compound & space group & theory & result \\
\hline
NaNd(SO4)2·H2O & P3121 & DFT (r2SCAN) & Na-site V$_{zz}$ -0.83 ×10²¹ V/m²; EFG asymmetry (Na) 0.38; abs(C$_{Q}$) for Na 2.08 MHz; Na NQR frequency ν$_{NQR}$ (highest line) 1.06 MHz; H-site V$_{zz}$ 4.16 ×10²¹ V/m²; EFG asymmetry (H) 0.12 \\
YSc$_{4}$Sb$_{5}$ & #71 & r2SCAN+rVV10 & Y-site V$_{zz}$ -2.13 ×10²¹ V/m²; EFG asymmetry (Y) 0.13 \\
CaPd(BO$_{3}$)$_{2}$ & #148 & DFT (r2SCAN) & Ca-site V$_{zz}$ -2.95 ×10²¹ V/m²; EFG asymmetry (Ca) 0.00; abs(C$_{Q}$) for Ca 2.91 MHz; Ca NQR frequency ν$_{NQR}$ (highest line) 0.624 MHz; B-site V$_{zz}$ 2.72 ×10²¹ V/m²; EFG asymmetry (B) 0.00 \\
Ba2CaIn2Bi4 & C2/m & r2SCAN+rVV10 & Ba-site V$_{zz}$ 1.31 ×10²¹ V/m²; EFG asymmetry (Ba) 0.74; abs(C$_{Q}$) for Ba 7.45 MHz; Ba NQR frequency ν$_{NQR}$ (highest line) 4.05 MHz; Ca-site V$_{zz}$ 1.09 ×10²¹ V/m²; EFG asymmetry (Ca) 0.83 \\